Simulation summary

| compound | symmetry | method | Fermi-level density of states [per eV per atom] |
|---|---|---|---|
| Mg2Pd3Pt3 | Pmmm | r2SCAN | 1.04 |
| orthorhombic La<sub>3</sub>Ag<sub>3</sub>Ga<sub>2</sub> | #63 | r2SCAN | 0.99 |
| tetragonal Mn<sub>3</sub>Pd<sub>12</sub>Ga | #123 | r2SCAN | 0.88 |
| Cs4KCd3F12 | Im-3m | r2SCAN | 0.31 |
| cubic Hf<sub>2</sub>MnRu | #225 | r2SCAN | 0.54 |
| triclinic Mg<sub>2</sub>Ag<sub>6</sub>Ga<sub>3</sub> | #2 | r2SCAN | 0.24 |
| La2Ir3In5 | Cmc21 | r2SCAN | 0.52 |
| monoclinic Ni<sub>3</sub>Zn<sub>22</sub> | #12 | r2SCAN | 0.16 |
| cubic La<sub>2</sub>Fe<sub>2</sub>O<sub>7</sub> | #227 | r²SCAN+U | 0.18 |
| Ba2AuZn | R3m | r²SCAN+rVV10 | 0.96 |
| rhombohedral Sc<sub>4</sub>NiAu<sub>2</sub>Zn | #166 | r2SCAN | 0.58 |
| tetragonal Ni<sub>6</sub>InAs | #123 | r2SCAN | 0.58 |
| monoclinic Ca<sub>2</sub>Ag<sub>3</sub>Zn | #8 | r2SCAN | 0.44 |
| Y2Rh3AuGe4 | P-4m2 | r2SCAN | 0.52 |
| monoclinic Nb<sub>2</sub>Pd<sub>4</sub>Au<sub>3</sub> | #12 | r2SCAN | 0.34 |
| cubic NbPdCu<sub>4</sub> | #216 | r2SCAN | 0.73 |
| monoclinic Tl<sub>3</sub>MnCr<sub>2</sub>S<sub>6</sub> | #12 | r2SCAN | 0.26 |
| monoclinic Ba<sub>2</sub>Ca<sub>2</sub>Ni<sub>3</sub>C<sub>5</sub> | #12 | r2SCAN | 0.16 |
| hexagonal Ti<sub>4</sub>GaSiN<sub>2</sub> | #187 | r2SCAN | 0.47 |
| tetragonal La<sub>2</sub>CuZn<sub>4</sub>Ga<sub>3</sub> | #115 | r2SCAN | 0.39 |
| orthorhombic NiRh<sub>2</sub> | #71 | r2SCAN | 1.39 |
| rhombohedral Zr<sub>3</sub>Ni<sub>8</sub>Cu | #160 | r2SCAN | 0.73 |
| orthorhombic Pt<sub>2</sub>P | #36 | r2SCAN | 0.25 |
| monoclinic Ce<sub>4</sub>IrBr<sub>5</sub> | #12 | r²SCAN+U | 0.16 |